r2SCAN with HSE06's shift gives amorphous Zr0.76La0.24Ox (remark: a learned potential made the glass) a calculated Tauc gap of 5.16 eV and a refractive index at 633 nm of 2.146. HSE06 gives amorphous Sb18Si15Te67 (remark: a learned potential made the glass) a calculated gap without tail states of 1.52 eV. r2SCAN with HSE06's shift predicts that amorphous Al0.67B0.33Ox (remark: a learned potential made the glass) has a calculated Tauc gap of 6.30 eV and a refractive index at 633 nm of 1.622. r2SCAN gives amorphous Al39B32Si29 oxynitride with 49% N (remark: a learned potential made the glass) a static dielectric constant of 8.04.